First-principles data

rutile GeO2 (space group P42/mnm, no. 136), (001)-plane biaxial strain: +1%, cell clamped out of plane by r2SCAN => strain energy per atom 2.835 meV atom⁻¹, average in-plane stress (σxx + σyy)/2 (tensile > 0) 4.892 GPa
tetragonal TiCrN2 (space group P4/mmm, no. 123), (110) in-plane biaxial strain of +1.2% by optB86b-vdW => calculated bandgap 0.00 eV
trigonal Zr10AlPb6Sn (space group P-31m, no. 162), uniaxially strained by +2.25% along [11-20], zero transverse strain by r2SCAN => density of electronic states g(E) within roughly 0.4 eV on either side of the Fermi level 0.584 states/eV per atom, strain energy per atom 6.612 meV atom⁻¹, uniaxial normal stress (compression negative) 4.060 GPa
trigonal HfSSe (space group P-3m1, no. 164), under an applied pressure of 8 GPa by PBE+D3(BJ) => cell volume per atom 19.8 Å³ per atom